Simulation summary

CaPt3O6 in No. 65 by hybrid DFT (HSE06) => computed minimum direct band gap 1.11 eV
VPd6Ag in No. 225 by DFT (r2SCAN) => largest local moment 2.08 Bohr magnetons, μ_0M_s 0.16 T, unsigned degree of spin polarisation at EF 49 %, energy gain of the FM state over the most stable alternative spin configuration 11 meV per magnetic atom